Simulation summary

Within r²SCAN, monoclinic YInAl₂O₆ [Cm] is found to have an Y-site bond length averaged over the 4 nearest neighbours of 2.173 Å.
Within HSE06, monoclinic Li₂Y₂SiS₆ [Cc] is found to have an Y-site bond length averaged over the 4 nearest neighbours of 2.690 Å.
Within r²SCAN, ScGaInYN4 [Pm] is found to have an Y-site bond length averaged over the 4 nearest neighbours of 2.226 Å.
Within r²SCAN, YAlPAs [Cm] is found to have an Y-site bond length averaged over the 4 nearest neighbours of 2.821 Å.
Within r²SCAN, monoclinic ScY₂AlGaN₅ [Cm] is found to have an Y-site bond length averaged over the 4 nearest neighbours of 2.277 Å.